LiCu3O4 (C2/m)
functional: a study of an altermagnet's splitting in HSE06 (with r²SCAN+U's k-mesh correction)
remark: from a coarse k-mesh
average altermagnetic spin splitting (HSE06): 0.083 eV

Sr2Bi2NiMnGe2O12 (Cc)
functional: a test of r²SCAN's magnetic order (no splitting calculated)
remark: not an altermagnet
average altermagnetic spin splitting (HSE06): 0.000 eV

AlV2O4 (Imma)
functional: DFT-HSE06
average altermagnetic spin splitting (HSE06): 0.047 eV

Fe2MoO6 (Pbcn)
functional: a test of r²SCAN+U's magnetic order (no splitting calculated)
remark: not an altermagnet, but too close in energy to one to be ranked
average altermagnetic spin splitting (HSE06): 0.000 eV

SrCaFeNbO6 (Cc)
functional: DFT-HSE06
average altermagnetic spin splitting (HSE06): 0.087 eV

BaCa2LaMnFeNb2O12 (Cc)
functional: DFT-HSE06
average altermagnetic spin splitting (HSE06): 0.097 eV

BiMoO3 (R3c)
functional: DFT-HSE06
average altermagnetic spin splitting (HSE06): 0.037 eV

YMoO3 (R3c)
functional: DFT-HSE06
average altermagnetic spin splitting (HSE06): 0.024 eV

Ni2PtF6 (P42/mnm)
functional: DFT-HSE06
average altermagnetic spin splitting (HSE06): 0.053 eV

FeMoO4F (C2/c)
functional: DFT-HSE06
average altermagnetic spin splitting (HSE06): 0.041 eV

Na2CuCoF7 (C2/c)
functional: DFT-HSE06
average altermagnetic spin splitting (HSE06): 0.073 eV

CrVOI2 (P42/mmc)
functional: a test of r²SCAN's magnetic order (no splitting calculated)
remark: not an altermagnet, but too close in energy to one to be ranked
average altermagnetic spin splitting (HSE06): 0.000 eV